Calculated properties

At the r²SCAN+rVV10 level, tricarbonyl(trimethylenemethane)ruthenium adsorbed on a full inhibitor layer of (dimethylamino)trimethylsilane (bound by SiMe3(NMe2) → SiC3H9* + C2H6N*; 1.2 per nm²) on W(110), with half a layer of O in threefold hollows (2×1) (1.70 nm² cell) (remark: the inhibitors move aside, over an unknown barrier) shows a shortest distance from the molecule's O to the surface's W of 2.21 Å, a shortest distance from the molecule's C to the surface's W of 2.07 Å, a height of the precursor's Ru above the undisturbed layer's top heavy atom of -1.0 Å and a net Bader charge of the adsorbed molecule of -1.81 e.